Computed values

Formula  Space group  System  Method  Result
anduoite (ruthenium diarsenide)  -  at a pressure of 8 GPa  PBEsol  distance from Ru to its farthest first-shell neighbor 2.440 Å; volumetric change -4.222 %
Ru2Cl3Br3  Amm2, #38  uniaxially strained by +2% along [100]  rev-vdW-DF2  distance from Ru to its farthest first-shell neighbor 2.491 Å; mean transverse normal strain -0.457 %
Mo2RuCuAl8  Pmm2, #25  biaxial ε∥ = -2%, (001) plane  r²SCAN  distance from Ru to its farthest first-shell neighbor 2.726 Å; (001) out-of-plane strain 0.732 %
RbRu2Ge2  Fddd, #70  biaxial ε∥ = -1%, (100) plane  PBE  distance from Ru to its farthest first-shell neighbor 2.441 Å; (100) out-of-plane strain 1.404 %